First-principles data

Crystal	Case	Method	Remark	Segregation energy from the film's middle (negative if favorable) [eV per Lu]
vacuum-separated HfO2 (001) slab containing 6 cation layers and constructed from the monoclinic structure (space group P21/c)	2×1 supercell, non-passivated, 2 Lu_Hf and 1 V_O in each 53 Å² cell, dopants placed in the outermost cation layer	PBEsol on r2SCAN+rVV10 geometries	the same calculation in r2SCAN+rVV10 missed its lab check	-0.847
Pca2_1 ZrO2 (100) slab in vacuum (6 cation layers)	polar c direction, nothing adsorbed, each 51 Å² 1×2 cell with 1 O vacancy and 2 Lu in place of Zr, Lu in the top cation plane	r2SCAN on r2SCAN+rVV10 geometries	the same calculation in r2SCAN+rVV10 missed its lab check; the doped film is only metastable; the doped film is only metastable with the dopants in the middle; includes a rearrangement of a face with the dopants in the middle	-0.236